First-principles data

Pt2Ge3 (Pnma), neutral Ge vacancy, site 4c at 0.07 0.25 0.56, Ge-rich by r²SCAN → ΔEf 1.63 eV
Rh3Bi2Se2 (C2/m), neutral Se vacancy, Se-rich by r²SCAN → ΔEf 2.57 eV
tetragonal tungsten bronze Ba3Nb5O15, point defect Va_Nb[0], Wyckoff position 8j (0.08, 0.21, 0.5), Nb-rich limit by r²SCAN → ΔEf 4.99 eV
alpha-Ca2P2O7, point defect Va_O[0], 4e site (0.33, 0.59, 0.57), under O-rich conditions by r²SCAN → ΔEf 4.06 eV
SrYSi4N7 (P63mc), neutral Si vacancy, site 2a at 0 0 0.45, Si-rich by r²SCAN → ΔEf 7.47 eV
SiAsSe3 (R-3), neutral Si vacancy, Si-rich by r2SCAN+rVV10 → ΔEf 1.21 eV
cubic ordered Sn0.125Ge0.875 (P-43m), point defect Va_Ge[0], 4e site (0.26, 0.26, 0.26), under Ge-rich conditions by r²SCAN → ΔEf 1.98 eV
Sr2SnO4 (Cmce), neutral Sn vacancy, Sn-rich by r²SCAN → ΔEf 10.11 eV
delafossite CoPdO2 (R-3m), point defect Va_O[0], O-rich growth conditions by r2SCAN+U → ΔEf 4.17 eV
B2 ErZn (Pm-3m), neutral Zn vacancy, Zn-rich by r²SCAN → ΔEf 1.46 eV
tetragonal Sr3SiO5 (P4/ncc), point defect Va_Sr[0], 8f site at (0.06, 0.94, 0.25), Sr-rich conditions by r²SCAN → ΔEf 7.60 eV
tetragonal AgZn2AlSe4 (I-42m), point defect Va_Se[0], Se-rich growth conditions by r²SCAN → ΔEf 3.08 eV